DFT results

BiTeF (P3m1, No. 156) by SevenNet-l3i5+D3(BJ) (machine-learned potential) => lowest ω_opt(Γ) (< 0 if imaginary) 101.3 cm^-1
LuVN2 (P63/mmc) by PET-OMAD-S (machine-learned potential) => lowest ω_opt(Γ) (< 0 if imaginary) 82.22 cm^-1
LaCoIr (Imma, No. 74) by HSE => lowest ω_opt(Γ) (< 0 if imaginary) 69.08 cm^-1
Rb2VBr5 (I4mm, No. 107) by PET-OMat-S (machine-learned potential) => lowest ω_opt(Γ) (< 0 if imaginary) -40.91 cm^-1
Hf3In2 (R-3m) by PET-OMat-S (machine-learned potential) => lowest ω_opt(Γ) (< 0 if imaginary) 90.07 cm^-1
TiPt3Cu2 (Cmmm, No. 65) by PET-OMAD-S (machine-learned potential) => lowest ω_opt(Γ) (< 0 if imaginary) 93.75 cm^-1
ScCu2TaO6 (R3, No. 146) by r²SCAN (remark: doubtful) => lowest ω_opt(Γ) (< 0 if imaginary) -1754 cm^-1
PrRhNiPbSb (P4/nmm, No. 129) by PET-OMat-S (machine-learned potential) => lowest ω_opt(Γ) (< 0 if imaginary) 41.13 cm^-1
Nb2V3N5 (P-6m2, No. 187) by PET-OMat-S (machine-learned potential) => lowest ω_opt(Γ) (< 0 if imaginary) 113.5 cm^-1
Hf2Al (Cmcm) by GGA-PBEsol => lowest ω_opt(Γ) (< 0 if imaginary) 67.54 cm^-1
SrAlGeH (P3m1, No. 156) by SevenNet-0 (machine-learned potential) => lowest ω_opt(Γ) (< 0 if imaginary) 83.13 cm^-1
FeCo2Pt (P4/mmm, No. 123) by EAM (force field) => lowest ω_opt(Γ) (< 0 if imaginary) 146.0 cm^-1
C10H12N2 (Cc, No. 9), at 2 GPa by rVV10 (remark: doubtful: the cell isn't fully relaxed) => lowest ω_opt(Γ) (< 0 if imaginary) 15.02 cm^-1
K2MgBr2Cl2 (I4/mmm, No. 139) by GGA-PBEsol => lowest ω_opt(Γ) (< 0 if imaginary) 55.05 cm^-1, mean high-frequency relative permittivity 2.839, mean long-wavelength refractive index 1.685, double refraction (n_e − n_o) 0.015
Rb4CsI5 (Immm) by GGA-PBEsol => lowest ω_opt(Γ) (< 0 if imaginary) 20.41 cm^-1
Rh3PtAl4 (Pmmm, No. 47) by HSE => lowest ω_opt(Γ) (< 0 if imaginary) 96.58 cm^-1
Co4In3Sn2Sb (P3m1, No. 156) by PET-OMat-S (machine-learned potential) => lowest ω_opt(Γ) (< 0 if imaginary) 65.87 cm^-1
lithium niobate-type magnesium titanate by GGA-PBEsol => lowest ω_opt(Γ) (< 0 if imaginary) 239.8 cm^-1, mean high-frequency relative permittivity 5.146, mean long-wavelength refractive index 2.268, double refraction (n_e − n_o) -0.115 [experiment: MgTiO3 (geikielite (hexagonal), R-3): refractive index = 2.19 (mean index)]
ZrTa2Ti3Sn3 (Amm2) by GGA-PBEsol => lowest ω_opt(Γ) (< 0 if imaginary) 80.39 cm^-1
Cd2Be4Se3S3 (P1, No. 1) by PET-OMAD-S (machine-learned potential) => lowest ω_opt(Γ) (< 0 if imaginary) 61.08 cm^-1
In2PbC (P6_3/mmc, No. 194) by HISS => lowest ω_opt(Γ) (< 0 if imaginary) 17.85 cm^-1
Cd2SiTe4 (I-42m, No. 121) by r²SCAN => lowest ω_opt(Γ) (< 0 if imaginary) 42.90 cm^-1
Zr3Pt (Cmcm, No. 63) by HSE => lowest ω_opt(Γ) (< 0 if imaginary) 66.28 cm^-1
Ni2AuAl (P4/mmm, No. 123) by MACE-MPA-0 (machine-learned potential) => lowest ω_opt(Γ) (< 0 if imaginary) 112.7 cm^-1